Within r2SCAN, Ni₂CuGa intermetallic (P4/mmm) (strained +4.5% in shear between [110] and [001]) is found to have a density of states within about 0.2 eV of the Fermi level of 0.318 states/eV per atom, an energy relative to the unstrained cell of 9.127 meV/atom and a shear stress of 5.699 GPa.
Within OFR2, cubic ZrN (under biaxial strain of +1.6% in the (110) plane) is found to have a density of states within about 0.2 eV of the Fermi level of 0.336 states/eV per atom, a mean Fermi velocity of 9.903 10⁵ m/s, an energy relative to the unstrained cell of 8.633 meV/atom and a mean in-plane stress, positive in tension of 7.474 GPa.